First-principles data

According to DFT-r2SCAN, ZrKS2 in P-3m1 has a calculated electronic band gap of 0.0 eV.